Simulation summary

With r²SCAN, we obtain for CdO$_5$Zn$_4$ in Cmc2$_1$ a volume per atom of 13 A^3/atom.

Calculations on Be$_8$Co in I4/mmm with r²SCAN yield a volume per atom of 8 A^3/atom.